Simulation summary

At the r2SCAN+rVV10 level, PbSnI₆ in P3̄m1 shows a crystal density of 4.93 g/cc, a formation energy ΔE_cp relative to the most competing phases of 22 meV per atom and an E_coh per atom of 2.42 eV atom⁻¹. According to r2SCAN+U, Mn₃In₃SnSbO₁₂ in R3 has a crystal density of 6.17 g/cc and a formation energy ΔE_cp relative to the most competing phases of 10 meV per atom. At the r2SCAN+U level, LaBiO₃ in C2/m shows a crystal density of 7.29 g/cc and a formation energy ΔE_cp relative to the most competing phases of 31 meV per atom. According to r²SCAN, Ga₃Al₅Ge₆SiAs₉ in Cm has a crystal density of 4.49 g/cc, a formation energy ΔE_cp relative to the most competing phases of 74 meV per atom, an E_coh per atom of 3.65 eV atom⁻¹ and an electronic density of states at the Fermi level N(E_F) of 0.21 per eV per atom. According to r²SCAN, ordered Cs₀.₅Na₀.₅Sn₀.₂₅Si₂.₇₅As₂.₅P₀.₅ in Pm has a crystal density of 3.29 g/cc, a formation energy ΔE_cp relative to the most competing phases of 14 meV per atom and an E_coh per atom of 3.65 eV atom⁻¹. According to r²SCAN, K₁₁Pt₄(HSO₃)₄(SO₃)₄Br₂Cl₇ in P1 (treated as non-magnetic) has a crystal density of 3.30 g/cc and an E_coh per atom of 3.92 eV atom⁻¹. At the r2SCAN+rVV10 level, CuHgZnAlTe4 in I-4 shows a crystal density of 6.20 g/cc, a formation energy ΔE_cp relative to the most competing phases of 6 meV per atom and an E_coh per atom of 2.91 eV atom⁻¹. At the PBEsol level, FeSi-type ReSi shows a crystal density of 13.21 g/cc, a formation energy ΔE_cp relative to the most competing phases of 50 meV per atom and an electronic density of states at the Fermi level N(E_F) of 0.65 per eV per atom. Measurements on it find a density of 13.07 g/cm³ (FeSi type). According to r²SCAN, Hf₂ZrC₂N in Immm has a crystal density of 10.87 g/cc, a formation energy ΔE_cp relative to the most competing phases of 4 meV per atom, an E_coh per atom of 7.81 eV atom⁻¹ and an electronic density of states at the Fermi level N(E_F) of 0.18 per eV per atom. At the r²SCAN level, ordered Ga₀.₅Al₁.₅O₃ in Ia3̄ shows a crystal density of 4.52 g/cc, a formation energy ΔE_cp relative to the most competing phases of 57 meV per atom and an E_coh per atom of 6.01 eV atom⁻¹. At the r²SCAN level, Y₂ZnSbBr in R3̄m shows a crystal density of 5.26 g/cc, a formation energy ΔE_cp relative to the most competing phases of 25 meV per atom and an electronic density of states at the Fermi level N(E_F) of 0.41 per eV per atom. According to r2SCAN+D4, UO2(SeO4) in P21/c has a crystal density of 5.65 g/cc and a formation energy ΔE_cp relative to the most competing phases of -11 meV per atom.